{"compound": "PdAu4Zn5", "space_group": "P4/mmm", "method": "r2SCAN", "total DOS at the Fermi energy calculated with SOC [per eV per atom]": 0.27}